Computed values

We ran PET-OMat-S (machine-learned potential) on Cd2ZnHgS2Se2 (Pm) (1 + 1 superlattice) and found that its bulk modulus is 49 GPa.
We ran PET-MAD-S 1.6 (machine-learned potential) on Ti4AlInN2 (P-3m1) (2 + 2 superlattice) and found that its bulk modulus is 138 GPa.